Simulation summary

According to r2SCAN+rVV10, a surface Rh atom (bonded to H and 9 Rh; level with the adsorbate-free surface's top heavy atom; one of 4 alike) beside reacted SiH3 (split into SiH (on Rh) and 2 × H (on Rh)) on uncovered (111) face of rhodium (coverage 1.01 per nm²) (remark: other products may be lower) has a rhodium–hydrogen bond length of 1.88 Å, a shortest Rh–Rh bond length of 2.63 Å and a longest Rh–Rh bond length of 2.74 Å.